{"formula": "CH2CHCC adsorbate on Cu(111)", "xc": "rev-vdW-DF2", "minimum adsorbate–surface C–Cu distance [Å]": 1.98, "d_max(C-C) within the adsorbate [Å]": 1.41, "maximum C–H bond distance in the adsorbate [Å]": 1.10}